fluorinated (-111)-oriented slab of monoclinic ZrO2 with 18.0 × 10¹⁴ fluorine atoms per cm², reaction Zr(NMe2)2* + F* + Ga(NMe2)3(g) → Zr(NMe2)3* + GaF(NMe2)2(g) at a top Zr atom (originally bonded to already come out onto the surface, 6.4 Å from its site, and has 6 F), surface: rebuilt, cell area: 1.33 nm² by r²SCAN+rVV10 (remark: not checked against measurements; includes a rearrangement of the surface; the surface has many rebuilt forms, and lower ones may exist; the surface is metastable, as it has a lower form) -> ΔE_rxn for the ligand-uptake step 0.90 eV
Cu(111) with an adatom, reaction Cu(CH3COO)* + CH3COOH(g) → Cu(CH3COO)2* + 0.5 H2(g) at the added Cu atom (originally bonded to 3 Cu), A = 1.37 nm² per surface cell by rev-vdW-DF2//r²SCAN+rVV10 (remark: not checked against measurements) -> ΔE_rxn for the ligand-uptake step -0.53 eV
Ru(0001) with an adatom, reaction Ru(acac)* + Hacac(g) → Ru(acac)2* + 0.5 H2(g) at the added Ru atom (originally bonded to 3 Ru), A = 1.57 nm² per surface cell by rev-vdW-DF2//r²SCAN+rVV10 (remark: not checked against measurements; its electronic state is in doubt) -> ΔE_rxn for the ligand-uptake step -1.73 eV
HfF4(100) facet, reaction HfI2* + F* + SiI4(g) → HfI3* + SiFI3(g) at a top Hf atom (originally bonded to 6 F), A = 1.52 nm² per surface cell by HSE06-D3(BJ)//r²SCAN+rVV10 (remark: not checked against measurements; a state may be metastable) -> ΔE_rxn for the ligand-uptake step 0.36 eV
amorphous AlF3, reaction Al(HCOO)* + F* + HCOOH(g) → Al(HCOO)2* + HF(g) at a top Al atom (originally bonded to 5 F), 1.39 nm² cell by rev-vdW-DF2//r²SCAN+rVV10 (remark: not checked against measurements; a state may be metastable; one site of one small amorphous model) -> ΔE_rxn for the ligand-uptake step 0.38 eV
clean surface of amorphous HfO2, reaction Hf(tfac)2* + Htfac(g) → Hf(tfac)3* + H* (on O) (tfac = trifluoroacetylacetonate) at a top Hf atom (originally bonded to 5 O), A = 1.19 nm² per surface cell by r²SCAN+rVV10 (remark: not checked against measurements; a state may be metastable; crowded by its periodic images; one patch of a glass that a learned potential made) -> ΔE_rxn for the ligand-uptake step -1.00 eV
SnF4(001) facet, reaction Sn* + F* + HCl(g) → SnCl* + HF(g) at a top Sn atom (originally bonded to 6 F), A = 1.65 nm² per surface cell by r²SCAN+rVV10 (remark: not checked against measurements) -> ΔE_rxn for the ligand-uptake step -0.29 eV
fluorinated α-Al2O3(0001) with 10.2 F/nm², reaction Al* + F* + Hhfac(g) → Al(hfac)* + HF(g) at a top Al atom (originally bonded to 3 F and 3 O), surface: rebuilt, cell area: 1.37 nm² by ωB97M-V//r²SCAN+rVV10 (remark: not checked against measurements; the starting site has a lower form; the surface has many rebuilt forms, and lower ones may exist) -> ΔE_rxn for the ligand-uptake step -1.21 eV
bare NiO(100), reaction Ni(acac)* + Hacac(g) → Ni(acac)2* + H* (on O) at a top Ni atom (originally bonded to 5 O), 1.38 nm² cell by HSE06-D3(BJ)//r²SCAN+rVV10 (remark: not checked against measurements; crowded by its periodic images) -> ΔE_rxn for the ligand-uptake step -1.19 eV
(-111)-oriented β-ZrF4 surface, reaction Zr* + F* + SiBr4(g) → ZrBr* + SiFBr3(g) at a top Zr atom (originally bonded to 6 F), A = 1.80 nm² per surface cell by rev-vdW-DF2//r²SCAN+rVV10 (remark: not checked against measurements) -> ΔE_rxn for the ligand-uptake step -0.18 eV
MgF2(110) facet, reaction Mg* + NH3(g) → Mg(NH3)* at a top Mg atom (originally bonded to 5 F), A = 1.58 nm² per surface cell by rev-vdW-DF2//r²SCAN+rVV10 (remark: not checked against measurements) -> ΔE_rxn for the ligand-uptake step -1.29 eV
5-coordinated surface site of ScF3 (100), reaction Sc(CO)* + CO(g) → Sc(CO)2* at a top Sc atom (originally bonded to 5 F), A = 1.62 nm² per surface cell by ωB97M-V//r²SCAN+rVV10 (remark: not checked against measurements; a state may be metastable) -> ΔE_rxn for the ligand-uptake step 0.49 eV
HfF4(100) facet, reaction Hf* + F* + HNMe2(g) → Hf(NMe2)* + HF(g) at a top Hf atom (originally bonded to 6 F), A = 1.52 nm² per surface cell by HSE06-D3(BJ)//r²SCAN+rVV10 (remark: not checked against measurements) -> ΔE_rxn for the ligand-uptake step 0.63 eV
LaCl3(10-10) facet, reaction La* + CO(g) → La(CO)* at a top La atom (originally bonded to 8 Cl), A = 1.96 nm² per surface cell by r²SCAN+rVV10 (remark: not checked against measurements) -> ΔE_rxn for the ligand-uptake step -0.51 eV
ZnF2(110) facet, reaction Zn(HCOO)* + F* + HCOOH(g) → Zn(HCOO)2* + HF(g) at a top Zn atom (originally bonded to 5 F), A = 1.65 nm² per surface cell by rev-vdW-DF2//r²SCAN+rVV10 (remark: not checked against measurements; a state may be metastable) -> ΔE_rxn for the ligand-uptake step -0.04 eV
bare MgO(100), reaction Mg(CH3COO)* + CH3COOH(g) → Mg(CH3COO)2* + H* (on O) at a top Mg atom (originally bonded to 5 O), 1.41 nm² cell by rev-vdW-DF2//r²SCAN+rVV10 (remark: not checked against measurements; a state may be metastable) -> ΔE_rxn for the ligand-uptake step -0.76 eV
GaF3(01-12) at its fivefold site, reaction Ga* + F* + Si(CH3)3(OCH3)(g) → Ga(OCH3)* + SiF(CH3)3(g) at a top Ga atom (originally bonded to 5 F), 2.01 nm² cell by rev-vdW-DF2//r²SCAN+rVV10 (remark: not checked against measurements) -> ΔE_rxn for the ligand-uptake step -0.78 eV
fluorinated wurtzite ZnO (10-10) surface with an F coverage of 11.9 nm⁻², reaction Zn(NH2)* + F* + NH3(g) → Zn(NH2)2* + HF(g) at a top Zn atom (originally bonded to 4 F and 1 O), A = 1.34 nm² per surface cell by RPBE//r²SCAN+rVV10 (remark: not checked against measurements; the surface is metastable, as it has a lower form) -> ΔE_rxn for the ligand-uptake step 0.37 eV
GaN(0001), with three F for every four top Ga atoms, reaction GaCl2* + F* + SiCl4(g) → GaCl3* + SiFCl3(g) at a top Ga atom (originally bonded to 3 N and 3 F), A = 1.40 nm² per surface cell by rev-vdW-DF2//r²SCAN+rVV10 (remark: not checked against measurements; a state may be metastable; the polar slab has an unscreened field) -> ΔE_rxn for the ligand-uptake step -0.83 eV
CaF2(111), reaction Ca* + F* + SiCl4(g) → CaCl* + SiFCl3(g) at a top Ca atom (originally bonded to 7 F), 1.52 nm² cell by HSE06-D3(BJ)//r²SCAN+rVV10 (remark: not checked against measurements) -> ΔE_rxn for the ligand-uptake step -0.76 eV
fluorinated (110)-oriented rutile SnO2 with a surface fluorine concentration of 9.3 atoms nm⁻², reaction SnH* + F* + H2(g) → SnH2* + HF(g) at a top Sn atom (originally bonded to 5 O and 1 F), A = 1.29 nm² per surface cell by rev-vdW-DF2//r²SCAN+rVV10 (remark: not checked against measurements; a state may be metastable; sensitive to the slab's thickness) -> ΔE_rxn for the ligand-uptake step 2.25 eV
LaF3(0001) facet, reaction La(Me2amd)* + F* + H(Me2amd)(g) → La(Me2amd)2* + HF(g) (Me2amd = N,N'-dimethylacetamidinate) at a top La atom (originally bonded to 9 F), A = 1.33 nm² per surface cell by r²SCAN+rVV10 (remark: not checked against measurements; a state may be metastable) -> ΔE_rxn for the ligand-uptake step 0.83 eV
fluorinated anatase TiO2(101) with an F coverage of 10.3 nm⁻², reaction TiCl* + F* + SiCl4(g) → TiCl2* + SiFCl3(g) at a top Ti atom (originally bonded to 4 O and 2 F), A = 1.16 nm² per surface cell by rev-vdW-DF2//r²SCAN+rVV10 (remark: not checked against measurements; a state may be metastable) -> ΔE_rxn for the ligand-uptake step -0.14 eV
δ-ZnCl2(100), reaction Zn* + N2H4(g) → Zn(N2H4)* at a top Zn atom (originally bonded to 4 Cl), 1.82 nm² cell by ωB97M-V//r²SCAN+rVV10 (remark: not checked against measurements) -> ΔE_rxn for the ligand-uptake step -0.87 eV